Computed values

Task: estimate the rVV10 result for V3S2 (I4/mmm).
Answer: average volume per atom 15 Å3/atom